[MACE-MPA-0 (machine-learned potential)] Li₂Mg₄PtNi (R3̄m), neutral magnesium-on-platinum antisite defect (Mg_{Pt}), 32-atom cell, from the pure elements: energy of formation = 2.81 eV
[DFT (PBEsol)] PtPdSi2 (Pmc21), (010) surface, 12.0 Å film: average nearest-neighbor distance ⟨dNN⟩ = 2.398 Å, slab thickness d between the centres of the outermost atoms = 10.76 Å, minimum atomic pair distance r_min = 2.363 Å
[DFT (PBE)] TaW, (100) film, about 8 Å thick: work function φ = 3.97 eV
[r²SCAN+D3(BJ)] TiMoS₂Se₂ (P3m1), substitutional arsenic on the sulfur site (As_{S}) (next to 3 Mo), 12.5% As: a-axis lattice constant = 3.337 Å, c-axis length = 12.32 Å, mean dopant-site bond length (CN = 3) = 2.527 Å, volume change per atom = 0.090 %
[DFT (LDA)] CdO (Fm3̄m), (001)-oriented surface, 9.4 Å film (remark: doubtful): work function φ = 5.30 eV
[DFT (LDA)] TaWSi₄ (C2/m): density of electronic states g(E) within roughly 0.4 eV on either side of the Fermi level = 0.250 states/eV per atom
[DFT (PBEsol)] PtCuAl₄ (I422): density of electronic states g(E) within roughly 0.4 eV on either side of the Fermi level = 0.362 states/eV per atom
[DFT (r2SCAN)] ScInGa2O6 (R3) (remark: doubtful): directional harmonic mean hole mass ⟨1/mh*⟩⁻¹ = 1.954 m0